Relaxed structures from a DFT study of one H2 molecule in amorphous In2O3

They can include metastable forms, forms that only their symmetry keeps from distorting, and reference structures, such as a clean host or a free molecule. Many lattices were held, and may come from another functional. Learned potentials proposed many of the starting structures, and made any amorphous part.

A cell of the film with one added H2 (2 H, 42 In and 63 O atoms), relaxed in r2SCAN+rVV10:
107
Lattice="11.0638 -0.0253 -0.0819 -0.0241 11.4041 -0.0858 -0.0819 -0.0889 11.0523" pbc="T T T"
In 1.149 0.403 -0.008
In 8.767 1.508 -0.023
In 10.292 5.049 -0.04
In 7.025 4.012 0.234
O 6.967 8.022 0.238
O 5.127 10.173 0.209
O 7.665 11.222 0.531
O 3.92 7.524 0.571
O 10.12 9.163 0.622
In 3.555 3.372 0.998
O 10.477 0.838 1.119
O 5.204 4.882 1.066
O 8.205 5.456 1.212
O 11.002 6.632 1.256
In 8.873 7.435 1.29
O 2.209 10.302 1.258
O 2.438 5.075 1.444
O 4.822 1.682 1.489
O 2.134 1.783 1.467
O 7.868 2.716 1.692
O 10.595 3.928 1.824
In 0.905 8.606 1.757
In 6.103 9.187 1.856
In 9.347 10.521 2.027
In 3.476 0.243 2.406
In 4.009 6.309 2.372
In 6.646 1.28 2.506
O 8.067 8.9 2.49
In 0.487 2.257 2.629
In 8.699 4.386 2.906
In 0.645 5.559 3.028
O 5.421 10.925 2.955
O 2.004 7.307 3.096
O 5.321 7.772 3.127
O -0.04 9.826 3.191
O 8.282 0.221 3.476
O 9.748 6.131 3.627
O 1.464 3.811 3.958
O 2.563 0.451 4.214
O 10.937 1.291 4.349
O 3.978 5.868 4.397
O 6.793 1.938 4.542
O 7.15 5.321 4.587
O 9.284 3.521 4.708
In 0.824 10.8 4.749
In 6.663 10.843 4.69
O 4.273 2.995 4.753
In 6.345 7.283 4.909
In 2.876 7.577 5.012
O 7.448 9.033 5.026
In 8.855 1.494 5.1
In 6.106 3.713 5.455
In 0.293 3.133 5.641
In 3.044 4.464 5.617
In 9.173 5.613 5.589
O 1.959 9.252 5.633
In 3.597 1.339 5.807
O 0.188 5.211 5.908
O 5.164 11.337 6.003
O 4.68 8.128 6.09
O 8.019 0.003 6.422
O 10.62 10.409 6.452
O 8.087 7.159 6.554
In 8.807 9.233 6.605
O 2.105 2.842 6.723
O 2.437 6.279 6.758
O 10.059 2.106 6.889
O 4.915 4.871 6.905
H 6.544 9.467 7.041
O 2.506 -0.026 7.254
O 7.05 2.991 7.256
In 4.279 10.031 7.29
H 6.42 8.899 7.529
In 1.311 9.474 7.608
In 6.611 0.985 7.714
O 4.55 1.903 7.748
O 9.332 5.126 7.748
In 4.265 6.795 7.736
In 0.512 5.893 7.794
O -0.059 7.884 7.858
In 10.391 0.42 8.137
In 8.856 3.187 8.269
O 3.196 8.739 8.506
In 2.489 1.711 8.599
In 7.904 6.598 8.577
In 5.1 3.729 8.705
O 8.549 9.113 8.734
O 5.97 7.62 8.783
O 5.697 10.902 8.802
O 8.577 1.012 8.961
O 0.308 10.368 9.332
O 0.581 1.668 9.449
O 6.634 5.051 9.521
O 3.846 5.637 9.451
O 0.748 5.112 9.693
In 10.414 8.475 9.73
In 6.933 9.639 9.995
O 2.989 0.044 10.08
O 6.369 2.239 10.085
O 3.637 2.801 10.052
O 9.265 6.719 10.156
O 8.997 3.41 10.326
In 4.915 0.783 10.501
In 5.463 6.525 10.613
In 3.181 9.314 10.606
In 2.224 6.156 10.712
O 1.393 8.091 10.66

A cell of the film (42 In and 63 O atoms), relaxed in r2SCAN+rVV10:
105
Lattice="11.0638 -0.0253 -0.0819 -0.0241 11.4041 -0.0858 -0.0819 -0.0889 11.0523" pbc="T T T"
In 1.164 0.422 0.006
In 8.812 1.514 -0.013
In 10.283 5.076 -0.041
In 7.038 4.013 0.211
O 5.161 10.162 0.159
O 6.979 8.017 0.279
O 3.922 7.541 0.571
O 10.103 9.173 0.645
O 7.632 11.313 0.631
In 3.574 3.389 1.001
O 10.498 0.844 1.141
O 5.223 4.893 1.064
O 8.216 5.467 1.197
O 11.015 6.651 1.252
In 8.882 7.442 1.341
O 2.228 10.326 1.266
O 4.837 1.689 1.465
O 2.145 1.81 1.477
O 2.457 5.096 1.455
O 7.883 2.743 1.679
O 10.602 3.943 1.825
In 0.912 8.631 1.765
In 6.128 9.213 1.861
In 9.345 10.531 2.054
In 3.48 0.283 2.422
In 6.699 1.239 2.429
In 4.008 6.337 2.382
In 0.501 2.279 2.645
O 8.073 8.902 2.562
In 8.693 4.394 2.897
O 5.411 10.935 2.936
In 0.644 5.577 3.027
O 2.002 7.327 3.111
O 5.324 7.795 3.12
O -0.027 9.843 3.205
O 8.304 0.215 3.524
O 9.735 6.158 3.599
O 1.469 3.841 3.968
O 2.543 0.493 4.217
O 10.934 1.325 4.364
O 3.996 5.916 4.417
O 6.789 1.96 4.482
O 7.144 5.345 4.583
O 9.285 3.556 4.711
In 6.622 10.935 4.696
O 4.259 3.029 4.765
In 0.814 10.83 4.77
In 6.309 7.293 4.919
In 2.863 7.604 5.03
In 8.846 1.534 5.111
O 7.251 9.104 5.183
In 6.106 3.724 5.437
In 0.292 3.173 5.648
In 3.054 4.506 5.636
In 9.172 5.648 5.573
O 1.98 9.296 5.652
In 3.561 1.381 5.822
O 0.187 5.259 5.896
O 5.143 -0.01 6.081
O 4.68 8.161 6.126
O 7.999 0.06 6.438
O 8.107 7.194 6.537
O 10.594 10.419 6.463
In 8.723 9.307 6.617
O 2.097 2.893 6.743
O 2.441 6.307 6.773
O 10.07 2.133 6.896
O 4.93 4.913 6.909
O 7.069 3.006 7.218
In 4.272 10.036 7.246
O 2.472 0.012 7.265
In 1.301 9.5 7.625
In 6.6 1.027 7.739
O 9.335 5.145 7.739
O 4.54 1.937 7.755
In 0.507 5.912 7.799
In 4.271 6.838 7.758
O -0.034 7.9 7.899
In 10.397 0.444 8.142
In 8.855 3.208 8.264
O 3.191 8.771 8.511
In 2.483 1.741 8.616
In 7.911 6.619 8.554
In 5.072 3.766 8.708
O 8.522 9.128 8.723
O 5.704 10.862 8.718
O 5.981 7.674 8.808
O 8.585 1.033 8.976
O 0.296 10.39 9.354
O 0.577 1.686 9.471
O 6.637 5.073 9.508
O 3.852 5.669 9.458
O 0.749 5.131 9.7
In 10.398 8.497 9.747
In 6.821 9.509 9.892
O 6.345 2.252 10.031
O 3.004 0.066 10.086
O 3.614 2.848 10.051
O 9.255 6.743 10.153
O 8.997 3.425 10.321
In 4.938 0.771 10.49
In 5.475 6.524 10.638
In 3.18 9.329 10.607
In 2.22 6.177 10.722
O 1.391 8.117 10.681

A cell of the film with one added H2 (2 H, 42 In and 63 O atoms), relaxed in r2SCAN+rVV10:
107
Lattice="11.0822 0.0886 -0.5153 0.0852 11.2186 0.0226 -0.5166 0.017 11.3726" pbc="T T T"
O 10.594 7.632 -0.19
O 4.685 11.222 0.128
O 7.709 6.32 0.186
O 9.928 4.339 0.312
In 0.441 5.512 0.316
O 6.995 3.301 0.646
In 5.887 1.469 0.731
O 9.539 1.598 0.708
O 1.758 3.689 0.802
O 10.609 10.171 0.972
O 4.559 5.492 1.147
O 4.675 8.666 1.219
In 3.175 10.274 1.162
In 8.588 10.849 1.212
O 1.821 8.738 1.405
O 7.434 9.04 1.389
In 3.219 7.104 1.591
O 1.968 0.912 1.717
In 8.935 3.386 1.864
In 7.77 7.06 2.14
In 5.783 4.242 2.175
O 6.834 0.372 2.345
O 1.216 6.126 2.275
O 4.861 2.381 2.372
In 0.123 8.104 2.446
In 0.04 0.718 2.564
O 7.728 5.039 2.725
O 10.92 2.778 2.842
O 9.66 7.313 2.913
In 5.881 9.597 2.868
In 1.278 4.185 2.995
O 3.925 10.509 3.176
O 9.563 11.168 3.205
In 3.278 1.398 3.307
O 3.427 7.64 3.659
O 6.428 7.634 3.7
O 8.37 2.821 3.844
O 2.748 3.317 4.198
O 5.46 4.681 4.168
In 7.786 0.798 4.27
O 1.325 0.092 4.432
O 0.708 8.578 4.529
In 2.682 9.385 4.553
O 6.703 10.209 4.717
In 4.737 6.563 4.769
In 10.532 6.894 4.777
In 10.709 10.419 4.838
In 10.272 2.862 4.943
In 7.62 4.655 4.887
O 0.331 4.828 5.008
O 3.97 1.124 5.271
In 4.915 3.014 5.346
O 8.56 6.378 5.554
In 7.458 8.305 5.594
O 9.59 0.901 5.734
O 9.497 8.914 5.651
O 6.578 1.684 5.756
In 2.027 4.135 6.153
O 3.395 5.708 6.186
In 5.471 11.024 6.314
In 2.167 0.769 6.388
O 9.016 3.766 6.412
O 5.721 7.358 6.377
O 3.445 10.016 6.43
O 6.276 4.306 6.54
O 0.878 2.423 6.627
H 2.824 7.191 7.023
O 3.709 3.136 7.078
O 0.053 6.671 7.316
O 6.867 9.661 7.285
O 0.654 10.501 7.341
H 2.684 7.861 7.397
In 7.235 2.774 7.616
In 9.399 5.441 7.627
In 10.248 8.655 7.57
In 10.376 0.834 7.756
In 4.671 5.039 7.81
O 5.71 0.773 8.166
O 8.719 7.328 8.266
In 5.655 8.154 8.269
O 2.559 0.794 8.453
O 8.494 1.464 8.634
In 2.396 9.986 8.815
In 4.171 1.98 8.862
O 2.85 4.992 8.943
O 9.669 10.204 8.948
In 1.386 6.431 9.003
In 7.497 10.873 8.983
O 5.624 3.446 9.088
O 8.226 4.206 9.088
O 5.706 6.256 9.137
O 0.929 8.472 9.304
O 4.151 9.059 9.377
O -0.201 5.192 9.632
O 6.92 8.952 9.845
O -0.039 1.941 9.857
In 9.344 2.784 10.244
In 8.248 7.461 10.246
In 6.617 4.749 10.37
O 1.537 10.765 10.72
O 3.482 2.56 10.785
O 6.733 0.169 10.93
In 2.907 4.569 11.031
In -0.048 9.417 11.049
In 1.584 1.708 11.085
O 1.848 6.409 11.123
In 5.381 9.551 11.098

A cell of the film with one added H2 (2 H, 42 In and 63 O atoms), relaxed in r2SCAN+rVV10:
107
Lattice="11.0822 0.0886 -0.5153 0.0852 11.2186 0.0226 -0.5166 0.017 11.3726" pbc="T T T"
O 10.568 7.638 -0.219
O 4.666 11.22 0.136
O 7.736 6.29 0.203
O 9.955 4.315 0.332
In 0.425 5.525 0.291
In 5.872 1.467 0.734
O 9.502 1.589 0.726
O 6.981 3.302 0.661
O 1.758 3.679 0.774
O 10.588 10.174 0.957
O 4.557 5.514 1.197
O 4.653 8.669 1.228
In 3.158 10.275 1.174
In 8.565 10.837 1.222
O 1.796 8.746 1.41
O 7.402 9.037 1.393
In 3.19 7.112 1.607
O 1.961 0.917 1.713
In 8.919 3.385 1.876
In 7.747 7.061 2.141
In 5.768 4.238 2.204
O 1.184 6.127 2.267
O 6.819 0.37 2.358
O 4.857 2.372 2.387
In 0.087 8.103 2.425
In 0.028 0.706 2.552
O 7.715 5.038 2.736
O 10.903 2.762 2.832
In 1.245 4.171 2.948
O 9.63 7.335 2.915
In 5.861 9.593 2.878
O 3.909 10.512 3.193
O 9.548 11.169 3.208
In 3.263 1.401 3.319
O 3.412 7.649 3.662
O 6.415 7.631 3.715
O 8.353 2.821 3.861
O 2.75 3.344 4.149
O 5.438 4.688 4.193
In 7.77 0.795 4.284
O 1.317 0.088 4.427
O 0.687 8.582 4.512
In 2.658 9.38 4.562
O 6.684 10.208 4.727
In 4.696 6.572 4.798
In 10.552 6.9 4.759
In 10.696 10.42 4.831
In 10.272 2.859 4.934
In 7.628 4.679 4.885
O 0.314 4.838 4.959
O 3.952 1.132 5.296
In 4.933 3.005 5.367
O 8.593 6.379 5.558
In 7.464 8.295 5.595
O 9.583 0.904 5.744
O 9.497 8.917 5.655
O 6.574 1.666 5.805
In 2.051 4.193 6.064
O 3.354 5.802 6.254
In 5.447 11.002 6.326
In 2.137 0.77 6.39
O 9.037 3.769 6.418
O 5.741 7.324 6.389
O 0.919 2.465 6.533
O 6.309 4.314 6.528
O 3.413 9.983 6.456
O 3.716 3.214 7.084
O 0.121 6.677 7.295
O 6.873 9.645 7.28
O 0.647 10.507 7.33
In 7.287 2.81 7.609
In 9.44 5.444 7.621
In 10.28 8.637 7.557
In 10.316 0.761 7.779
In 4.738 5.103 7.784
O 5.619 0.669 8.206
O 8.762 7.325 8.253
In 5.658 8.159 8.266
O 2.549 0.811 8.451
O 8.454 1.442 8.643
In 4.175 2.007 8.84
H 1.226 3.111 8.809
H 1.831 3.562 8.818
In 2.423 9.989 8.784
O 9.661 10.178 8.939
In 1.453 6.446 8.996
In 7.458 10.863 8.991
O 5.671 3.43 9.057
O 8.28 4.195 9.107
O 3.07 5.197 9.067
O 5.898 6.258 9.095
O 0.967 8.475 9.276
O 4.131 8.997 9.383
O -0.147 5.204 9.604
O -0.084 1.844 9.898
O 6.908 8.955 9.858
In 8.211 7.429 10.211
In 9.33 2.744 10.276
In 6.642 4.721 10.373
O 1.547 10.749 10.711
O 3.503 2.574 10.781
O 6.713 0.167 10.942
In -0.046 9.409 11.036
In 1.608 1.693 11.065
In 2.927 4.586 11.083
O 1.825 6.414 11.15
In 5.357 9.547 11.102

A cell of the film with one added H2 (2 H, 42 In and 63 O atoms), relaxed in r2SCAN+rVV10:
107
Lattice="11.0822 0.0886 -0.5153 0.0852 11.2186 0.0226 -0.5166 0.017 11.3726" pbc="T T T"
O 10.563 7.626 -0.204
O 4.673 11.219 0.138
O 7.625 6.328 0.179
O 9.87 4.359 0.292
In 0.41 5.512 0.305
In 5.881 1.462 0.743
O 9.536 1.601 0.707
O 6.976 3.301 0.66
O 1.702 3.662 0.797
O 10.603 10.173 0.954
O 4.658 8.679 1.248
In 3.164 10.269 1.18
In 8.584 10.839 1.212
O 4.439 5.428 1.295
O 1.8 8.736 1.402
O 7.417 9.038 1.382
In 3.177 7.105 1.623
O 1.97 0.907 1.711
In 8.929 3.38 1.867
In 7.754 7.06 2.137
In 5.78 4.226 2.21
O 6.837 0.365 2.35
O 1.174 6.126 2.275
O 4.87 2.357 2.409
In 0.095 8.11 2.436
In 0.039 0.716 2.553
O 7.723 5.039 2.729
O 10.912 2.776 2.833
O 9.635 7.334 2.917
In 5.869 9.595 2.875
In 1.275 4.179 2.978
O 3.909 10.507 3.202
O 9.563 11.17 3.2
In 3.265 1.39 3.326
O 3.399 7.644 3.678
O 6.418 7.629 3.693
O 8.362 2.821 3.849
O 2.752 3.325 4.192
O 5.448 4.688 4.197
In 7.785 0.797 4.275
O 1.327 0.109 4.44
O 0.697 8.59 4.515
In 2.67 9.385 4.583
O 6.695 10.211 4.719
In 4.695 6.563 4.798
In 10.548 6.898 4.764
In 10.709 10.427 4.832
In 10.281 2.869 4.938
In 7.623 4.672 4.889
O 0.33 4.837 4.978
O 3.966 1.115 5.298
In 4.93 2.997 5.358
O 8.581 6.382 5.557
In 7.474 8.309 5.568
O 9.512 8.912 5.649
O 9.598 0.909 5.734
O 6.583 1.662 5.785
In 2.044 4.19 6.124
O 3.368 5.79 6.273
O 5.723 7.408 6.341
In 5.468 11.005 6.331
In 2.152 0.8 6.401
O 9.026 3.77 6.403
O 6.292 4.293 6.533
O 3.412 9.996 6.478
O 0.899 2.473 6.609
O 3.712 3.17 7.081
O 0.104 6.662 7.299
O 6.91 9.665 7.28
O 0.655 10.504 7.331
In 7.271 2.781 7.606
In 9.425 5.438 7.62
In 10.285 8.646 7.558
In 10.359 0.801 7.764
In 4.706 5.055 7.807
O 5.665 0.718 8.193
In 5.699 8.155 8.246
O 8.783 7.326 8.274
O 2.543 0.813 8.47
O 8.488 1.446 8.638
In 2.425 9.975 8.754
In 4.173 1.995 8.858
O 9.689 10.19 8.942
O 2.964 5.049 9.037
O 5.967 6.22 8.988
In 1.419 6.399 8.995
In 7.49 10.869 8.992
O 5.656 3.426 9.079
O 8.275 4.175 9.076
O 0.982 8.448 9.267
O 4.166 9.037 9.343
O -0.165 5.156 9.613
O -0.033 1.91 9.852
O 6.916 8.955 9.853
In 8.211 7.429 10.227
In 9.372 2.767 10.251
In 6.676 4.707 10.357
H 4.204 7.13 10.51
O 1.556 10.727 10.705
O 3.483 2.56 10.795
O 6.725 0.17 10.937
H 4.652 6.832 11.031
In -0.036 9.39 11.031
In 1.605 1.658 11.052
In 2.871 4.552 11.097
O 1.811 6.401 11.147
In 5.367 9.552 11.1

A cell of the film with one added H2 (2 H, 42 In and 63 O atoms), relaxed in r2SCAN+rVV10:
107
Lattice="11.0822 0.0886 -0.5153 0.0852 11.2186 0.0226 -0.5166 0.017 11.3726" pbc="T T T"
O 10.631 7.658 -0.164
O 7.641 6.353 0.22
O 4.68 11.232 0.172
In 0.529 5.505 0.315
O 10.07 4.253 0.442
In 5.89 1.481 0.75
O 7 3.32 0.666
O 9.505 1.576 0.757
O 1.809 3.689 0.814
O 10.612 10.176 0.985
O 4.584 5.507 1.169
O 4.675 8.673 1.244
In 3.169 10.28 1.191
In 8.579 10.839 1.235
O 1.83 8.74 1.431
O 7.434 9.036 1.385
In 3.229 7.107 1.613
O 1.959 0.915 1.732
In 8.923 3.361 1.921
In 5.786 4.254 2.214
In 7.742 7.057 2.176
O 1.234 6.123 2.284
O 6.827 0.366 2.366
O 4.881 2.385 2.417
In 0.122 8.103 2.459
In 0.036 0.691 2.595
O 7.731 5.032 2.767
O 10.912 2.735 2.889
O 9.645 7.321 2.919
In 5.872 9.602 2.884
In 1.232 4.164 2.986
O 3.915 10.517 3.206
O 9.549 11.145 3.234
In 3.271 1.408 3.32
O 6.411 7.642 3.726
O 3.423 7.66 3.674
O 8.351 2.812 3.89
O 2.735 3.33 4.192
O 5.432 4.705 4.203
In 7.78 0.784 4.296
O 1.315 0.083 4.459
O 0.694 8.575 4.546
In 2.667 9.389 4.582
O 6.686 10.206 4.739
In 4.682 6.575 4.826
In 10.528 6.894 4.781
In 7.609 4.665 4.926
In 10.698 10.411 4.868
In 10.263 2.858 4.98
O 0.306 4.832 4.987
O 3.948 1.114 5.294
In 4.918 3.002 5.348
O 8.567 6.381 5.583
In 7.453 8.304 5.606
O 9.489 8.912 5.687
O 9.587 0.899 5.764
O 6.563 1.668 5.778
In 2.022 4.186 6.13
O 3.323 5.808 6.273
In 5.448 11.018 6.334
In 2.14 0.799 6.402
O 9.007 3.768 6.443
O 5.747 7.322 6.402
O 3.42 9.985 6.48
O 0.886 2.469 6.638
O 6.272 4.29 6.559
O 3.697 3.164 7.058
O 0.064 6.656 7.321
O 6.848 9.66 7.299
O 0.654 10.516 7.354
In 7.212 2.748 7.645
In 9.41 5.433 7.643
In 10.235 8.616 7.604
In 10.362 0.8 7.794
In 4.658 5.059 7.799
O 5.688 0.786 8.181
O 8.725 7.308 8.337
In 5.638 8.148 8.274
O 2.546 0.806 8.463
O 8.486 1.42 8.642
In 2.404 9.976 8.771
In 4.144 2.01 8.855
O 2.88 4.967 8.984
In 1.425 6.407 8.981
O 9.668 10.166 8.985
In 7.47 10.873 8.994
O 5.59 3.462 9.097
O 8.194 4.093 9.125
O 5.691 6.259 9.144
O 0.962 8.449 9.273
O 4.134 9.043 9.385
O -0.148 5.155 9.622
O 6.874 8.979 9.846
O -0.061 1.9 9.909
H 9.065 5.728 10.03
In 9.314 2.714 10.303
In 8.236 7.591 10.345
In 6.569 4.773 10.376
O 1.562 10.751 10.718
O 3.502 2.548 10.809
H 8.886 5.547 10.754
O 6.724 0.177 10.947
In 1.598 1.701 11.092
In 2.952 4.568 11.057
O 1.889 6.422 11.122
In -0.01 9.411 11.06
In 5.351 9.564 11.113

A cell of the film with one added H2 (2 H, 42 In and 63 O atoms), relaxed in r2SCAN+rVV10:
107
Lattice="11.0822 0.0886 -0.5153 0.0852 11.2186 0.0226 -0.5166 0.017 11.3726" pbc="T T T"
O 10.587 7.629 -0.248
O 4.674 11.213 0.09
O 9.874 4.326 0.215
O 7.724 6.32 0.153
In 0.416 5.496 0.258
O 6.955 3.306 0.606
In 5.862 1.471 0.685
O 9.523 1.599 0.651
O 1.733 3.681 0.76
O 10.59 10.182 0.898
O 4.516 5.493 1.114
In 3.159 10.267 1.116
O 4.646 8.658 1.171
In 8.568 10.849 1.158
O 7.385 9.057 1.331
O 1.795 8.74 1.356
In 3.183 7.104 1.552
O 1.958 0.904 1.663
In 8.889 3.368 1.787
In 7.705 7.081 2.1
In 5.722 4.24 2.151
O 1.184 6.123 2.228
O 6.826 0.389 2.296
O 4.826 2.369 2.339
H 9.95 5.427 2.344
In 0.087 8.131 2.387
In 0.025 0.725 2.501
O 7.629 5.055 2.673
O 10.938 2.772 2.795
In 5.857 9.614 2.824
In 1.316 4.171 2.942
H 10.157 5.001 2.928
O 9.573 7.49 2.899
O 3.904 10.502 3.139
O 9.554 11.175 3.146
In 3.246 1.38 3.281
O 3.389 7.636 3.621
O 6.382 7.658 3.665
O 8.37 2.844 3.778
O 5.393 4.701 4.144
In 7.778 0.816 4.216
O 2.749 3.311 4.184
O 1.328 0.1 4.388
O 0.693 8.591 4.477
In 2.667 9.381 4.53
In 10.533 6.939 4.728
O 6.694 10.227 4.669
In 7.586 4.673 4.833
In 4.677 6.58 4.778
In 10.695 10.431 4.781
In 10.274 2.873 4.89
O 0.355 4.858 4.99
O 3.955 1.106 5.248
In 4.892 3.013 5.303
O 8.569 6.384 5.478
In 7.457 8.315 5.526
O 9.491 8.93 5.615
O 9.581 0.915 5.673
O 6.565 1.698 5.699
In 2.024 4.191 6.147
O 3.346 5.803 6.24
In 2.143 0.793 6.35
O 9 3.775 6.342
O 5.759 7.341 6.339
In 5.463 11.023 6.274
O 3.42 9.979 6.423
O 6.261 4.315 6.492
O 0.87 2.453 6.592
O 3.699 3.158 7.033
O 6.865 9.67 7.236
O 0.062 6.688 7.265
O 0.648 10.519 7.277
In 10.246 8.653 7.525
In 7.22 2.782 7.559
In 9.391 5.44 7.563
In 10.366 0.832 7.697
In 4.667 5.065 7.775
O 5.701 0.785 8.115
O 8.715 7.326 8.212
In 5.668 8.152 8.217
O 2.559 0.797 8.409
O 8.485 1.461 8.569
In 2.414 9.971 8.713
In 4.163 1.997 8.812
O 2.848 4.978 8.92
In 1.386 6.416 8.946
O 9.671 10.202 8.897
In 7.485 10.878 8.938
O 5.616 3.455 9.044
O 8.214 4.201 9.013
O 5.723 6.262 9.109
O 0.954 8.465 9.221
O 4.145 9.03 9.318
O -0.21 5.184 9.568
O -0.044 1.93 9.803
O 6.916 8.96 9.802
In 9.333 2.773 10.17
In 8.236 7.458 10.191
In 6.629 4.745 10.33
O 3.471 2.555 10.745
O 1.545 10.747 10.653
O 6.716 0.18 10.877
In 1.583 1.68 11.02
In 2.884 4.563 10.998
In -0.041 9.409 10.984
In 5.359 9.541 11.047
O 1.815 6.403 11.077

A cell of the film (42 In and 63 O atoms), relaxed in r2SCAN+rVV10:
105
Lattice="11.0822 0.0886 -0.5153 0.0852 11.2186 0.0226 -0.5166 0.017 11.3726" pbc="T T T"
O 10.601 7.633 -0.208
O 4.687 11.216 0.141
O 7.723 6.311 0.194
O 9.94 4.336 0.325
In 0.444 5.513 0.307
In 5.884 1.468 0.739
O 9.528 1.599 0.713
O 6.985 3.304 0.66
O 1.756 3.679 0.802
O 10.607 10.172 0.958
O 4.559 5.493 1.161
O 4.672 8.662 1.223
In 3.173 10.269 1.166
In 8.584 10.844 1.214
O 1.817 8.735 1.399
O 7.425 9.039 1.391
In 3.214 7.102 1.596
O 1.967 0.907 1.712
In 8.928 3.388 1.871
In 7.758 7.061 2.146
In 5.771 4.242 2.2
O 1.213 6.126 2.271
O 6.835 0.371 2.35
O 4.863 2.374 2.398
In 0.115 8.106 2.435
In 0.036 0.716 2.556
O 7.715 5.041 2.736
O 10.915 2.771 2.843
O 9.653 7.321 2.906
In 5.875 9.595 2.874
In 1.269 4.179 2.983
O 3.917 10.506 3.186
O 9.562 11.169 3.204
In 3.265 1.394 3.318
O 3.421 7.647 3.661
O 6.42 7.635 3.71
O 8.364 2.827 3.854
O 2.747 3.324 4.196
O 5.434 4.697 4.188
In 7.785 0.801 4.275
O 1.33 0.101 4.437
O 0.7 8.587 4.519
In 2.674 9.385 4.568
O 6.697 10.212 4.722
In 4.695 6.573 4.815
In 10.544 6.899 4.766
In 10.708 10.427 4.837
In 10.275 2.872 4.945
In 7.614 4.672 4.895
O 0.326 4.836 4.985
O 3.963 1.112 5.288
In 4.923 3.003 5.348
O 8.58 6.381 5.554
In 7.466 8.304 5.587
O 9.593 0.91 5.737
O 9.503 8.917 5.653
O 6.577 1.676 5.775
In 2.036 4.186 6.139
O 3.349 5.797 6.267
In 5.465 11.012 6.326
In 2.151 0.795 6.394
O 9.016 3.769 6.417
O 5.755 7.336 6.387
O 6.279 4.308 6.542
O 3.424 9.983 6.466
O 0.891 2.466 6.618
O 3.712 3.162 7.067
O 0.086 6.669 7.304
O 6.877 9.656 7.286
O 0.656 10.516 7.332
In 7.25 2.787 7.618
In 9.414 5.438 7.628
In 10.266 8.642 7.564
In 10.364 0.818 7.766
In 4.673 5.058 7.809
O 5.682 0.742 8.181
O 8.739 7.322 8.267
In 5.669 8.147 8.269
O 2.556 0.804 8.455
O 8.487 1.458 8.639
In 2.423 9.976 8.764
In 4.17 1.996 8.852
O 9.681 10.193 8.943
O 2.879 4.977 8.979
In 1.415 6.411 8.99
In 7.489 10.87 8.987
O 5.639 3.439 9.08
O 8.24 4.205 9.101
O 5.732 6.251 9.142
O 0.968 8.458 9.265
O 4.15 9.027 9.373
O -0.182 5.185 9.622
O -0.042 1.926 9.864
O 6.923 8.95 9.851
In 8.247 7.452 10.243
In 9.349 2.779 10.256
In 6.619 4.741 10.377
O 1.555 10.748 10.703
O 3.493 2.552 10.792
O 6.729 0.167 10.933
In -0.029 9.407 11.033
In 1.597 1.687 11.069
In 2.908 4.56 11.056
O 1.849 6.406 11.125
In 5.375 9.544 11.098
